First-principles data

crystal, symmetry, case, theory, strain energy (at 1.4% shear strain) [meV/atom], strain energy (at 3.5% shear strain) [meV/atom], strain energy (at 7% shear strain) [meV/atom], strain energy (at 10.5% shear strain) [meV/atom], strain energy (at 14% shear strain) [meV/atom], strain energy (at 17.5% shear strain) [meV/atom]
indium arsenide, "F-43m, no. 216", "in shear on (110) along [1-10], other stresses relaxed", r2SCAN meta-GGA, 0.3, 2.0, 8.1, 18.1, 31.7, 48.8